First-principles data

Task: estimate the transition-state theory on r²SCAN+rVV10 result for the reaction Zr(NMe2)4 → C8H23N4Zr* + H* (by C-H scission; Zr(NMe2)4 = tetrakis(dimethylamido)zirconium) at a full inhibitor layer of bis(dimethylamino)dimethylsilane (bound by SiMe2(NMe2)2 → SiC4H12N* + C2H6N*; 1.3 per nm²) on clean W(110) (surface cell area 1.48 nm², p = 10 Pa) (remark: not checked against measurements; assumes that the H is carried off; other bonds change too; with estimated vibrations).
Answer: log10 of the site-normalized net reaction rate in s⁻¹ at 150 °C, with competing channels neglected -14.2, log10 of the site-normalized net reaction rate in s⁻¹ at 250 °C, with competing channels neglected -12.9 and log10 of the site-normalized net reaction rate in s⁻¹ at 350 °C, with competing channels neglected -11.9

Task: estimate the transition-state theory on rev-vdW-DF2//r²SCAN+rVV10 result for the reaction OH* + benzotriazole → C6H4N3* + H2O on methylated amorphous SiO2 (a model of SiOCH), with 2.8 Si-CH3 and 1.4 OH per nm² (1.45 nm² cell, gas at 10 Pa) (remark: this method missed its lab check on sticking probabilities; one patch of a glass that a learned potential made; the slab may have a lower form).
Answer: log10 of the site-normalized net reaction rate in s⁻¹ at 150 °C, with competing channels neglected -8.2, log10 of the site-normalized net reaction rate in s⁻¹ at 250 °C, with competing channels neglected -7.0, log10 of the site-normalized net reaction rate in s⁻¹ at 350 °C, with competing channels neglected -6.2 and log10 of the site-normalized net reaction rate in s⁻¹ at 450 °C, with competing channels neglected -5.6

Q: What does transition-state theory on r²SCAN+rVV10 give for the reaction HfCl4 → HfCl3* + Cl* at a full inhibitor layer of hexafluoroacetylacetone (enol) (bound by Hhfac → C5HO2F6* + ½ H2; 2.5 per nm²), less one molecule per cell, on bare Ru(0001) (1.57 nm² cell, gas at 10 Pa) (remark: not checked against measurements; the product can fall back, so it assumes a further step that takes 1 s; with estimated vibrations)?
A: The log10 of the site-normalized net reaction rate in s⁻¹ at 150 °C, with competing channels neglected is -2.7, the log10 of the site-normalized net reaction rate in s⁻¹ at 250 °C, with competing channels neglected is -2.1 and the log10 of the site-normalized net reaction rate in s⁻¹ at 350 °C, with competing channels neglected is -1.6.

Task: estimate the transition-state theory on r²SCAN+rVV10 result for the reaction [C5H7O2]* + Mo(CO)6 → [C5H7O2]Mo(CO)5* + CO at a full inhibitor layer of acetylacetone (enol) (bound by Hacac + OH* → C5H7O2* + H2O; 3.6 per nm²), less one molecule per cell, on amorphous Al2O3 with 7.2 OH per nm² (1.11 nm² cell, gas at 10 Pa) (remark: not checked against measurements; one patch of a glass that a learned potential made; the slab has a lower form; with estimated vibrations).
Answer: log10 of the site-normalized net reaction rate in s⁻¹ at 150 °C, with competing channels neglected -9.4, log10 of the site-normalized net reaction rate in s⁻¹ at 250 °C, with competing channels neglected -7.5 and log10 of the site-normalized net reaction rate in s⁻¹ at 350 °C, with competing channels neglected -6.1

Q: What does transition-state theory on optB88-vdW//r²SCAN+rVV10 give for the reaction MoCp2H2 → MoH2(C5H5)* + C5H5* (MoCp2H2 = bis(cyclopentadienyl)dihydridomolybdenum) at a full inhibitor layer of butanethiol (bound by BuSH → C4H9S* + ½ H2; 5.6 per nm²), less one molecule per cell, on pristine TiN(100) (surface cell area 1.78 nm², p = 10 Pa) (remark: not checked against measurements; from a constrained structure, not a true saddle; the final products' energy is unknown; the inhibitors move aside, over an unknown barrier; the reference layer relaxed to a lower form; with estimated vibrations)?
A: The log10 of the site-normalized net reaction rate in s⁻¹ at 150 °C, with competing channels neglected is -35.0, the log10 of the site-normalized net reaction rate in s⁻¹ at 250 °C, with competing channels neglected is -28.5 and the log10 of the site-normalized net reaction rate in s⁻¹ at 350 °C, with competing channels neglected is -24.0.

Q: What does transition-state theory on rev-vdW-DF2//r²SCAN+rVV10 give for the reaction RuCp2 → C10H9Ru* + H* (by C-H scission; RuCp2 = bis(cyclopentadienyl)ruthenium) at a full inhibitor layer of 3-hexyne (bound by hexyne → C6H9* + ½ H2; 2.7 per nm²) on clean Cu(111) (surface cell area 1.48 nm², p = 10 Pa) (remark: not checked against measurements; an unconfirmed saddle; assumes that the H is carried off; the inhibitors move aside, over an unknown barrier; with estimated vibrations)?
A: The log10 of the site-normalized net reaction rate in s⁻¹ at 150 °C, with competing channels neglected is -17.8, the log10 of the site-normalized net reaction rate in s⁻¹ at 250 °C, with competing channels neglected is -14.3 and the log10 of the site-normalized net reaction rate in s⁻¹ at 350 °C, with competing channels neglected is -12.0.

Task: estimate the transition-state theory on r²SCAN+rVV10 result for the reaction O-H* + Ru(tmm)(CO)3 → O-Ru(CO)3(tmm·H)* (Ru(tmm)(CO)3 = tricarbonyl(trimethylenemethane)ruthenium) at a full inhibitor layer of aniline (bound by aniline + OH* → C6H6N* + H2O; 4.2 per nm²) on a-HfO₂ (6.7 OH/nm²) (surface cell area 1.19 nm², p = 10 Pa) (remark: not checked against measurements; from a constrained structure, not a true saddle; one patch of a glass that a learned potential made; the final products' energy is unknown; with estimated vibrations).
Answer: log10 of the site-normalized net reaction rate in s⁻¹ at 150 °C, with competing channels neglected -50.9, log10 of the site-normalized net reaction rate in s⁻¹ at 250 °C, with competing channels neglected -41.5 and log10 of the site-normalized net reaction rate in s⁻¹ at 350 °C, with competing channels neglected -35.1

Q: What does transition-state theory on HSE06-D3(BJ)//r²SCAN+rVV10 give for the reaction [C2H3O2]* + Hf(OiPr)4 → OiPr* + [C2H3O2]Hf(OiPr)3 (Hf(OiPr)4 = tetraisopropoxohafnium) at a full inhibitor layer of acetic acid (bound by AcOH + NH2* → C2H3O2* + NH3; 4.3 per nm²), less one molecule per cell, on NH₂/NH-terminated amorphous Si₃N₄ (4.3 NH₂/nm², 4.3 NH/nm²) (surface cell area 1.16 nm², p = 10 Pa) (remark: not checked against measurements; crowded by its periodic images; from a constrained structure, not a true saddle; its edge-sharing tetrahedra may be unusually reactive; one patch of a glass that a learned potential made; the slab has a lower form; with estimated vibrations)?
A: The log10 of the site-normalized net reaction rate in s⁻¹ at 150 °C, with competing channels neglected is -16.9, the log10 of the site-normalized net reaction rate in s⁻¹ at 250 °C, with competing channels neglected is -14.9 and the log10 of the site-normalized net reaction rate in s⁻¹ at 350 °C, with competing channels neglected is -13.5.

Task: estimate the transition-state theory on optB88-vdW//r²SCAN+rVV10 result for the reaction B2H6 → B2H5* + H* (opening one of the surface's Si-Si bonds) on Si(100)-(2×1), with one Cl on each dimer atom (1.18 nm² cell, gas at 10 Pa) (remark: r2SCAN+rVV10 missed its lab check on sticking probabilities; the product can fall back, so it assumes a further step that takes 1 s; with estimated vibrations).
Answer: log10 of the site-normalized net reaction rate in s⁻¹ at 150 °C, with competing channels neglected -25.3, log10 of the site-normalized net reaction rate in s⁻¹ at 250 °C, with competing channels neglected -20.3, log10 of the site-normalized net reaction rate in s⁻¹ at 350 °C, with competing channels neglected -18.0 and log10 of the site-normalized net reaction rate in s⁻¹ at 450 °C, with competing channels neglected -17.1

Q: What does transition-state theory on ωB97M-V//r²SCAN+rVV10 give for the reaction O-H* + SiHCl3 → O-SiHCl2* + HCl on amorphous Si₂N₂O (1.7 NH₂/nm², 3.4 OH/nm², 3.4 NH/nm²) (surface cell area 1.18 nm², p = 10 Pa) (remark: r2SCAN+rVV10 missed its lab check on sticking probabilities; includes a surface proton's move; its edge-sharing tetrahedra may be unusually reactive; one patch of a glass that a learned potential made; the adsorbed by-product has given its proton to another atom; the slab has a lower form)?
A: The log10 of the site-normalized net reaction rate in s⁻¹ at 150 °C, with competing channels neglected is 0.0, the log10 of the site-normalized net reaction rate in s⁻¹ at 250 °C, with competing channels neglected is -0.3, the log10 of the site-normalized net reaction rate in s⁻¹ at 350 °C, with competing channels neglected is -0.5 and the log10 of the site-normalized net reaction rate in s⁻¹ at 450 °C, with competing channels neglected is -0.7.